When tetragonal Pb2SnSTe2 in I4/mmm is calculated with SevenNet-0 (machine-learned potential), the shear modulus (Hill average) is 17.34 GPa, the Young's modulus (Hill average) is 44.76 GPa, the elastic constant C11 is 56.24 GPa, the elastic constant C12 is 34.95 GPa, the elastic constant C13 is 13.93 GPa and the elastic constant C33 is 82.21 GPa.
We ran PET-OMat-S (machine-learned potential) on monoclinic Cd5SSeTe3 in Cm and found that its shear modulus (Hill average) is 14.24 GPa, its Young's modulus (Hill average) is 38.08 GPa, its Poisson's ratio (Hill average) is 0.337, its longitudinal speed of sound in a polycrystal is 3.288 km/s, its transverse speed of sound in a polycrystal is 1.631 km/s and its elastic Debye temperature is 170.3 K.
We ran DFT (r2SCAN) on orthorhombic CuCoSnSe4 in Imma and found that its shear modulus (Hill average) is 39.96 GPa, its Young's modulus (Hill average) is 102.5 GPa, its Poisson's ratio (Hill average) is 0.283, its longitudinal speed of sound in a polycrystal is 4.569 km/s and its transverse speed of sound in a polycrystal is 2.513 km/s.
When tetragonal LiCd2GaTe4 in I-42m (fixed LiCd2InTe4 cell) is calculated with DFT-PBEsol, the shear modulus (Hill average) is 13.55 GPa, the Young's modulus (Hill average) is 34.95 GPa, the elastic constant C11 is 38.54 GPa, the elastic constant C12 is 20.82 GPa and the elastic constant C13 is 22.23 GPa.